DFT results

We ran r2SCAN on a Zn atom (bonded to 3 O and 1 H; to 4 O without the defect; 2.13 Å from the defect) at an O vacancy holding one H (charge -1; as H on metal; the missing O was bonded to 1 In, 1 Ga and 1 Zn; nearest metals Zn at 1.8 Å, In at 1.8 Å, In at 2.8 Å, In at 2.9 Å and Ga at 3.1 Å) in amorphous 4:2:3 indium-gallium-zinc oxide (remark: not checked against measurements; a learned potential made the glass; metals trap two of the electrons, and in HSE06 such forms are almost never as stable as charge +1; without the cell's charged background, about 0.2 eV higher per unit of positive charge; with the core hole its sign may differ) and found that its initial-state Zn 1s binding-energy shift (relative to its element's mean in the defect-free film) is 0.48 eV and its initial-state Zn 1s binding-energy shift (relative to the same atom without the defect) is 0.52 eV.
When bilayer α-In₂Se₃ with AcBbA BcCaB stacking (tetrahedral sides facing each other) (biaxially strained by +2%, stacking written from the bottom layer up, anion sites capitalized) is calculated with HSE06 on r2SCAN+rVV10 geometries (remark: not checked against measurements; a layer's own planes slip at some shifts, so it may keep its form only by symmetry), the valence band maximum relative to the vacuum above (at 0.35 of the way from Γ to M) is -7.046 eV, the share of the valence band maximum on layer 1 from the bottom is 96 %, the share of the valence band maximum on layer 2 from the bottom is 4 %, the conduction band minimum relative to the vacuum above (at Γ) is -5.851 eV, the share of the conduction band minimum on layer 1 from the bottom is 47 % and the share of the conduction band minimum on layer 2 from the bottom is 53 %.
When a surface Si atom (bonded to H and 2 Si, and to C of the adsorbate; 0.1 Å above the adsorbate-free surface's top heavy atom) beside reacted CO2 (inserted into a surface Si-Si bond) on (2×1)-reconstructed Si(100) surface with each dimer atom capped by one H (surface coverage 0.85 nm⁻²) is calculated with r2SCAN on r2SCAN+rVV10 geometries (remark: other products may be lower), the Bader charge of Si (ground state) is 1.24 e and the Bader charge of Si (with the core hole, counting its charge) is 0.01 e.
We ran PBE0-D3(BJ) on the gas-phase reaction TaO(OiPr)3 → TaO(OH)(OiPr)2 + propene and found that its magnitude of the transition state's imaginary frequency is 1262 cm-1, its C-H distance in the transition state (breaking bond) is 1.226 Å, its O-C distance in the transition state (breaking bond) is 2.274 Å and its O-H distance in the transition state (forming bond) is 1.497 Å.